Calculated properties

| crystal | system | method | remark | segregation energy from the film's middle (negative if favorable) [eV per Be] |
|---|---|---|---|---|
| (100) slab in vacuum with 7 cation layers cleaved from bulk rock-salt MgO (space group Fm-3m) | 3x3 cell, bare film, Be-doped at 1 Mg sites, cell area 79 Å², dopants in the 2nd cation layer | r2SCAN on r2SCAN+rVV10 geometries | the same calculation in r2SCAN+rVV10 missed its lab check | -0.078 |